Q: What does ωB97M-V//ωB97X-D3(BJ) give for the oxidative addition Pt(CH₂CHCH₂)₂(g) + HCl(g) → PtH(CH₂CHCH₂)₂Cl(g)?
A: The Eckart tunneling correction factor for the highest transition state at 100 °C is 1.4, the Eckart tunneling correction factor for the highest transition state at 200 °C is 1.2, the Eckart tunneling correction factor for the highest transition state at 300 °C is 1.1 and the Eckart tunneling correction factor for the highest transition state at 400 °C is 1.1.

Q: What does PBEsol on r2SCAN+rVV10 geometries give for a free-standing Hf₀.₅Zr₀.₅O₂ slab (parent phase: polar orthorhombic Pca21, orientation: (111), cation layers: 6) (polar axis c, Hf and Zr in alternate planes, with 1 × (OH⁻ added on the positive face and H⁺ added on the negative face), doped with 1 La for Hf and 1 interstitial H per 45 Å² cell, dopants in the outermost cation layer at the polarization's negative face) (remark: not checked against measurements)?
A: The dissolution energy of hexagonal La₂O₃ together with H₂O (displaced host cations form monoclinic HfO₂) is -1.747 eV per La.

Task: estimate the HSE06 on r2SCAN geometries result for an O atom (bonded to 1 In and 2 Zn; 2.63 Å from the defect) at interstitial H (charge -1; as a hydroxyl; nearest metals Zn at 2.3 Å, Zn at 2.4 Å, Zn at 2.7 Å, In at 2.7 Å and In at 3.0 Å) in amorphous ternary oxide containing indium and zinc in a mole ratio of 2 to 1 (remark: such values missed their lab check; a learned potential made the glass; it may ionize in a larger cell; metals trap two of the electrons, and in HSE06 such forms are almost never as stable as charge +1; the sign means little, as η is near 1).
Answer: ¹⁷O quadrupole coupling C_Q (eQV_zz/h) -5.69 MHz

Task: estimate the DD-PBE0 on HSE06 geometries result for Y on Hf's site in HfZrO4 (space group Pc) (polar orthorhombic phase, Hf and Zr in alternate (001) planes, charge 0, spin 1/2, about C1 symmetry, nucleus: O with 2 Hf at 2.06 to 2.12 Å and 1 Zr at 2.18 Å, 2.7 Å from the atom with the most spin) (remark: a lower, rearranged state exists; the defect's images may have set the spin's place).
Answer: isotropic ¹⁷O hyperfine constant A_iso -6.04 MHz, anisotropic ¹⁷O hyperfine coupling constant b (A∥ = a + 2b) -7.82 MHz, electric quadrupole interaction constant eQV_zz/h of O-17 0.94 MHz and Voronoi atomic spin population ρ 0.044 electrons

Task: estimate the LDA result for tetragonal P42/nmc HfO₂ with La and P substituting 6.25% and 6.25% of the cations, respectively (fully relaxed, single Hf₂₈La₂P₂O₆₄ SQS) (remark: not checked against measurements; the tetragonal cell is distorted, and is tetragonal only on average).
Answer: calculated E_gap (counting any defect levels) 4.37 eV

Q: What does PBEsol ΔSCF on r2SCAN geometries give for a C_O-La_Hf pair in baddeleyite-type HfO₂ (charge +3, on the O site with 3 Hf at 2.04 to 2.14 Å, atom: Hf with 6 O at 2.07 to 2.22 Å and 1 C at 2.38 Å, 2.2 Å from the defect) (remark: such values missed their lab check, which had only other elements; the frozen core may make Hf's shifts 10 to 20% too large)?
A: The ΔBE(Hf 4f) vs. defect-free bulk is 0.49 eV.

Q: What does r2SCAN ΔSCF on r2SCAN+rVV10 geometries give for a surface O atom (bonded to Ga, and to Mo of the adsorbate; 1.1 Å above the adsorbate-free surface's top heavy atom) beside reacted MoO2Cl2 (split into ClMoO2 (on Ga and O) and Cl (on Ga)) on bare β-Ga₂O₃ (010) surface (coverage = 0.73/nm2) (remark: its lab check passed, but had no case like this; the surface is metastable, as it has a lower form; other products may be lower)?
A: The EB(O 1s) (adsorbate-free surface E_vac = 0, calibrated to one experimental line) is 536.86 eV, the oxygen 1s core-electron binding energy shift (ΔCEBE) from the same level in the substrate is 0.52 eV, the O 1s XPS shift due to initial-state effects, measured from the substrate's own peak is 0.87 eV and the final-state relaxation term in BE(O 1s) − BE(substrate O 1s) is -0.35 eV.

Q: What does HISS give for a Te_As-V_Ga pair in zinc-blende GaAs (total spin moment of 2 μB in the 0 charge state and 1 μB in the -1 charge state) (remark: from an extrapolated curve; such barriers missed their lab check, and real ones can be far lower)?
A: The classical electron capture barrier at charge 0 from the configuration coordinate diagram is 0.67 eV and the classical activation energy for hole capture at charge -1, from the CC diagram is 0.14 eV.

Q: What does a mean-field microkinetic model on optB88-vdW//rev-vdW-DF2 (worse than guessing on published processes) give for thermal ALD of MoSi2 on Mo/Si-terminated tetragonal MoSi2(110) from MoI4, then SiH4, then H2 (doses: 10 Pa for 2 s then 100 Pa for 10 s then 100 Pa for 10 s, with 5 s purges) (remark: this model missed its lab check; growth from the precursor alone may be false; some by-products' volatility is assumed; no growth of MoSi2; that may be false, as this functional puts deposition too far uphill)?
A: The net growth per cycle (GPC) of Mo at 100 °C is 0.00 atoms/nm², the net growth per cycle (GPC) of Si at 100 °C is 0.00 atoms/nm², the net growth per cycle (GPC) of Mo at 200 °C is 0.00 atoms/nm², the net growth per cycle (GPC) of Si at 200 °C is 0.00 atoms/nm², the net growth per cycle (GPC) of Mo at 300 °C is 0.033 atoms/nm² and the net growth per cycle (GPC) of Si at 300 °C is 0.065 atoms/nm².

Task: estimate the GGA-PBEsol result for the band of the bend of OH bonded to Si (mixed with the Si-O stretch of OH bonded to Si; one mode per cell) at the reacting site before the step O-Hf(OMe)3* + H2S → O-Hf(OMe)2(SH)* + MeOH (earlier: Hf(OMe)4 monomer binds at O-H and loses OMe as MeOH) on hydroxylated α-cristobalite SiO₂(101) (single silanols, 4.9 OH/nm²) (supercell cross-section 1.6 nm²) (remark: not checked against measurements).
Answer: out-of-plane IR intensity per cell 2.6 km/mol

Task: estimate the LAK with a full core hole on r2SCAN geometries result for an O atom (neighbours Ga at 1.86 Å (which has 4 O), Ga at 1.88 Å (4 O), Zn at 1.90 Å (4 O)) in non-crystalline In–Ga–Zn oxide with [In]:[Ga]:[Zn] = 1:3:6 (defect-free, melt-quenched sample 5, broadened by 1 eV, energy scale aligned to the experimental peak of ZnO) (remark: such values missed their lab check; a learned potential made the glass).
Answer: O K-edge absorption threshold (taken at a cross-section of 0.25 Mb) 532.76 eV, O K-edge XAS intensity-weighted average energy (IWAE, 528–548 eV) 538.63 eV, X-ray absorption peak energy Ep (O K edge, 1st of 2 peaks) 535.1 eV and energy of the 2nd of 2 maxima in the oxygen K-edge X-ray absorption spectrum 546.8 eV

Q: What does LAK on r2SCAN geometries give for F-43m InP containing 6.1×10²⁰ cm⁻³ of B_In defects (3.12% of In sites) (non-SOC calculation, ordered array of charge-neutral dopants, undoped r2SCAN+rVV10 cell parameters) (remark: not checked against measurements)?
A: The free carriers per dopant in the host bands is 0.00.

Task: estimate the r²SCAN result for a freestanding (001) thin film (t = 0.59 nm) of TaAs (space group I4₁md) (asymmetric slab of 4 atomic layers, ordered F adlayer (8.4 atoms/nm²) on the Ta-terminated top surface).
Answer: F height above the topmost atom of the film 1.87 angstrom and minimum distance between adsorbed F and its nearest Ta neighbor 1.87 angstrom

Task: estimate the r²SCAN result for an O atom (bonded to 2 Ga and 1 Zn; 3.02 Å from the defect) at an O vacancy (charge 0; the missing O was bonded to 1 In and 2 Ga; nearest metals Ga at 1.8 Å, In at 1.8 Å, Ga at 2.6 Å, Ga at 3.3 Å and Ga at 3.3 Å) in non-crystalline In–Ga–Zn oxide with [In]:[Ga]:[Zn] = 1:4:1 (remark: such values missed their lab check; a learned potential made the glass).
Answer: ¹⁷O quadrupole coupling C_Q (eQV_zz/h) 4.43 MHz and ηQ 0.64

Task: estimate the r2SCAN on HSE06 geometries result for a Si_Al-Y_Al pair in wurtzite AlN (charge 0, spin 1/2, about C1 symmetry, nucleus: N with 1 Si at 1.82 Å and 3 Al at 1.90 to 1.93 Å, 1.82 Å from the atom with the most spin) (remark: in a test radical the isotropic part was over 25% off the all-electron value).
Answer: isotropic part of the nitrogen-14 hyperfine tensor 35.9 MHz and axial part b of the ¹⁴N hyperfine interaction (A∥ = a_iso + 2b) 1.74 MHz

Q: What does r²SCAN give for Y diffusing by the vacancy mechanism in IrAl (space group Pm-3m) (replacing iridium, with an iridium-site vacancy as its partner)?
A: The QB(Y, TS) from Bader charge analysis is 1.46 e, the magnetic moment of Y at the transition state is 0 μB, the relaxation volume ΔV_rel at the transition state is 18.0 Å3, the closest Y-Al contact in the saddle-point configuration is 2.73 angstrom and the closest Y-Ir contact in the saddle-point configuration is 2.76 angstrom.

Q: What does r²SCAN give for a Zn atom (neighbours O at 1.89, 1.98 and 1.99 Å; nearest metal Zn at 2.72 Å; 2.09 Å from the defect) at an O vacancy (charge +2; the missing O was bonded to 1 Ga and 3 Zn; nearest metals Zn at 2.1 Å, Ga at 2.3 Å, Zn at 2.5 Å, Zn at 2.7 Å and Zn at 2.9 Å) in amorphous ternary oxide containing gallium and zinc in a mole ratio of 1 to 2 (remark: such values missed their lab check; a learned potential made the glass; includes a lasting rearrangement of the glass)?
A: The C_Q(⁶⁷Zn) is 39.1 MHz and the ηQ is 0.60.

Q: What does transition-state theory with Eckart tunneling on PBE0-D3(BJ)//ωB97X-D3(BJ) give for the gas-phase ligand exchange WH2Br3 + SiH4 → WH3Br2 + SiH3Br (remark: not checked against measurements; strong spin-orbit coupling is left out)?
A: The log10 k at 100 °C (high-pressure limit, k in cm³ molecule⁻¹ s⁻¹) is -21.7, the log10 k at 200 °C (high-pressure limit, k in cm³ molecule⁻¹ s⁻¹) is -20.1, the log10 k at 300 °C (high-pressure limit, k in cm³ molecule⁻¹ s⁻¹) is -19.0 and the log10 k at 400 °C (high-pressure limit, k in cm³ molecule⁻¹ s⁻¹) is -18.2.

Task: estimate the r²SCAN result for a Ga atom (bonded to 4 O; 3.30 Å from the defect) at interstitial H (charge -1; as H on metal; nearest metals Ga at 1.5 Å, In at 2.3 Å, Ga at 3.2 Å, In at 3.3 Å and Ga at 3.3 Å) in amorphous In-Ga oxide (In:Ga = 1:1) (remark: such values missed their lab check; a learned potential made the glass; usually not the lowest form at this charge).
Answer: ⁷¹Ga quadrupole coupling C_Q (eQV_zz/h) 11.9 MHz and ηQ 0.75

Task: estimate the optB88-vdW//rev-vdW-DF2 result for the reaction Si3H8* → SiH3SiH2* + SiH3* on Ni/Si-terminated NiSi(111) precovered with 1.9 acac per nm² (1.54 nm² cell, acac: acetylacetonate) (remark: the same calculation in rev-vdW-DF2 missed its lab check on clean surfaces' barriers; an adsorbed state may be short-lived; the surface itself rearranges; only an estimate, as no saddle converged).
Answer: forward activation barrier from the adsorbed reactant 1.07 eV

Task: estimate the r2SCAN+rVV10//rev-vdW-DF2 result for the reaction Ru(dmbd)(CO)3* → Ru(CO)3* + dmbd* on Ru(10-15) precovered with 5.9 CO per nm² (1.69 nm² cell, dmbd: 2,3-dimethylbutadiene) (remark: the same calculation in rev-vdW-DF2 missed its lab check on clean surfaces' barriers; any barrier to entering the layer is left out; no saddle was found on the path).
Answer: E_max(proposed path) − E(gas-phase reactant) -3.93 eV

Q: What does RPBE//r2SCAN+rVV10 give for the reaction CuCl2(TMEDA)* + 2 H* (on O) → Cu vacancy holding 2 H + CuCl2(TMEDA)(g) (TMEDA = tetramethylethylenediamine) at a top Cu atom (originally bonded to 3 O) on bare CuO(111) (1.39 nm² cell) (remark: not checked against measurements; a state may be metastable; another spin state is close in energy; its electronic state is in doubt; r2SCAN+rVV10 distorts this crystal's cell)?
A: The energy to desorb the etch product is 0.98 eV.

Task: estimate the r²SCAN result for an O atom (bonded to 2 In and 2 Zn at 1.95 to 2.21 Å) in amorphous ternary oxide containing indium and zinc in a mole ratio of 1 to 2 (defect-free, melt-quenched sample 3) (remark: such values missed their lab check; a learned potential made the glass).
Answer: ¹⁷O quadrupole coupling C_Q (eQV_zz/h) -1.43 MHz and ηQ 0.71

Task: estimate the LDA on r2SCAN+rVV10 geometries result for a capacitor at V = 0 (film: wurtzite Al₀.₆₇Sc₀.₃₃N (0001), both electrodes: TiN (111) with Ti termination) (8 cation planes thick, ordered alloy with zigzag chains of the rarer cation, rock-salt TiN strained to fit the film, abrupt single-domain model, with Pt in place of the metal of the electrode's first plane at its top interface, at the bottom electrode) (remark: the same calculation in r2SCAN+rVV10 missed its lab check; the electrode is strained by up to 5.6%; an electrode reconstructed; includes any change in the interface's bonding).
Answer: electron barrier with polarization pointing away from the electrode minus that with it pointing toward the electrode -0.87 eV